DFT results

crystal	space group	theory	remark	result
Cd1 O2 Sr1	#152	MACE-MPA-0 (machine-learned potential)	-	shear modulus (Hill average) 16.32 GPa; Young's modulus (Hill average) 45.58 GPa; elastic constant C11 105.8 GPa; elastic constant C12 76.60 GPa; elastic constant C13 51.11 GPa; elastic constant C33 98.48 GPa
Ge1 Ni7	#225	DFT-r2SCAN	-	density of states within about 0.2 eV of the Fermi level 0.885 states/eV per atom; spin polarisation near the Fermi level -61.80 %; largest spin moment on one atom 0.851 μB
Ba1 Cu1 Lu1 Se3	#63	PBEsol0	without LO-TO splitting	highest zone-center phonon frequency 195 cm-1
Pb3 S3 Se1 Sn1	#47	DFT-r2SCAN	-	volume 26.9 Å³/atom